According to r2SCAN+rVV10, the reaction Hf(NMe2)4 → C8H23HfN4* + H* (by C-H scission; Hf(NMe2)4 = tetrakis(dimethylamido)hafnium) at a full inhibitor layer of trimethoxy(propyl)silane (bound by Si(nPr)(OMe)3 → SiC5H13O2* + CH2O* + ½ H2; 2.0 per nm²) on bare Mo(110) (1.54 nm² cell) (remark: the inhibitors move aside, over an unknown barrier) has a Bader atomic charge of the Mo atom taking part in the reaction, at the transition state of 0.24 e, a Bader atomic charge of the C atom taking part in the reaction, at the transition state of 0.25 e and a Bader atomic charge of the H atom taking part in the reaction, at the transition state of -0.22 e.
At the r2SCAN+rVV10 level, the reaction MoCl5 → MoCl4* + Cl* at a full inhibitor layer of 2,2,6,6-tetramethyl-3,5-heptanedione (enol) (bound by Hthd → C11H19O2* + ½ H2; 1.3 per nm²), less one molecule per cell, on bare W(110) (1.48 nm² cell) (remark: an unconfirmed saddle) shows a Bader atomic charge of the Mo atom taking part in the reaction, at the transition state of 1.03 e and a Bader atomic charge of the Cl atom taking part in the reaction, at the transition state of -0.62 e.
At the r2SCAN+rVV10 level, the reaction O-H* + MoCp2H2 → O-MoH(C5H5)2* + H2 (MoCp2H2 = bis(cyclopentadienyl)dihydridomolybdenum) on amorphous SiO2 with 4.1 OH per nm² (1.45 nm² cell) (remark: one patch of a glass that a learned potential made; the reference surface relaxed to a lower form; the slab has a lower form; the surface rearranged as it relaxed) shows a Bader atomic charge of the Mo atom taking part in the reaction, at the transition state of 1.47 e.